compound, space group, case, method, remark, result
Mo-Cu-Al compound MoCuAl4, #123, "(101) facet, slab thickness = 6.7 Å", HSE06, "doubtful: the cells may differ in a second way, such as a distortion that only some of them made, so their differences needn't come from the stated change", average DOS within approximately ±0.2 eV of the Fermi level 0.443 states/eV per atom
infinite-layer CaCuO2, -, "tin replacing copper (Sn_{Cu}), site fraction 1/8", LDA, -, average DOS within approximately ±0.4 eV of the Fermi level 0.115 states/eV per atom
Ag-In-Sn compound AgInSn3, #12, "(001) facet, slab thickness = 5.8 Å", HISS, doubtful: it includes the strain energy of another functional's geometry, surface energy γ 0.37 J m-2
Sr-Mg-Y compound SrMg2Y, #123, "(110) facet, slab thickness = 11.1 Å", LDA, -, average DOS within approximately ±0.2 eV of the Fermi level 1.099 states/eV per atom
2H-ScCuO2, P63/mmc, "V substituting for Sc, 1 in 8", r2SCAN, "doubtful: the run may have ended in a false, metastable or unconverged electronic or spin state", ΔE_sub 3.38 eV
scandium silver fluoride ScAgF4, #14, -, r2SCAN, doubtful: it includes the strain energy of another functional's geometry, E_f -3.21 eV per atom
AgBa2CuSb2Sr2, #115, -, PBEsol, -, mean atomic volume 31.8 A^3/atom
magnesium beryllium tin phosphide MgBeSn2P4, #82, -, mBEEF, -, CBM effective mass 0.28 m0
ordered In0.5Ga0.5S0.25Te0.75, #160, "neutral gallium antisite on the tellurium site (Ga_{Te}) (next to 6 Ga), relative to the pure elements, supercell of 32 atoms", LDA, doubtful: it includes the strain energy of another functional's geometry, formation energy E_f 1.14 eV
Ti4AuZn, P4/mmm, "(110) surface, 4.2 Å film", HSE06, -, E_vac − E_F 4.12 eV
AsIn6N5, #156, -, PBEsol+D3, -, calculated energy separation between the highest filled and lowest empty states 0.000 eV
ordered In0.5Ga0.5P0.25As0.75, #6, "neutral indium vacancy defect (Vac_{In}) (site 3 of 4), supercell size: 32 atoms", LDA, -, calculated energy separation between the highest filled and lowest empty states 0.000 eV